Crystal  Symmetry  Method  Calculated band gap in the semiconducting spin channel [eV]
OsAlCaO<sub>6</sub>  P-31c, no. 163  DFT (r2SCAN)  2.02
Mn<sub>6</sub>O<sub>5</sub>F<sub>7</sub>  C2, no. 5  r²SCAN+U  4.59
Eu2RhTiO6  C2/m  DFT (r2SCAN)  1.42
FeMn<sub>2</sub>O<sub>4</sub>  C2/m, no. 12  r²SCAN+U  4.06
CrCu<sub>2</sub>F<sub>6</sub>  Pnnm, no. 58  r²SCAN+U  3.51
Pu<sub>2</sub>Br<sub>3</sub>F  C2/m, no. 12  r²SCAN+rVV10  4.93
CuGdFrS<sub>3</sub>  Cmcm, no. 63  r²SCAN+rVV10  2.86
RhCuTeO<sub>6</sub>  C2/c, no. 15  r²SCAN+U  2.49